{"formula": "hexagonal ordered Mo0.5W0.5S2", "sg": "P-6m2", "case": "neutral Mo interstitial, under -1% of biaxial strain in the (0001) plane, 24-atom cell", "xc": "WC", "remark": "doubtful", "net spin moment of the cell [μB]": 0.327, "largest spin moment on one atom [μB]": 0.126}